Calculated properties

Compound & Symmetry & System & Theory & Remark & Result \\
\hline
Pb$_2$Co$_3$Ba & P6/mmm, no. 191 & - & PBEsol & doubtful & spin polarization near the Fermi level -32.45 %; largest on-site spin moment 0.336 μ_B \\
Mn2Ga2Se5 & - & sheet, two layers, turned 180°, Se over a deeper Se & r²SCAN+rVV10 & doubtful & spin polarization near the Fermi level 73.55 % \\
ReNdGe & P4/nmm, no. 129 & - & TM & - & spin polarization near the Fermi level 40.29 %; largest on-site spin moment 2.987 μ_B \\